| compound | symmetry | system | method | remark | result |
|---|---|---|---|---|---|
| amorphous SiO$_{2}$ with 4.1 OH groups/nm² | - | C atom (in a molecule with no bond to the surface; bonded to H and 2 C; one of 5 alike) of intact adsorbed aniline, coverage 0.69 × 10¹⁴ cm⁻² | PBEsol ΔSCF on r2SCAN+rVV10 geometries | not checked against measurements; one small patch, and a learned potential made the glass; the surface is metastable, as it has a lower form | core-level C 1s binding-energy shift (relative to C bonded to H and 2 C in gaseous aniline, 1.39 and 1.39 Å from its heavy neighbours) -0.15 eV |
| ZnInGaO$_{4}$ (indium gallium zinc oxide) | #160 | Au replacing Ga, ordered model, charge q = 0 | HSE06 (partly with r2SCAN force constants) + T-matrix | not checked against measurements; the real, disordered material conducts heat much less well | resonant frequency of phonon–defect scattering 1.7 THz |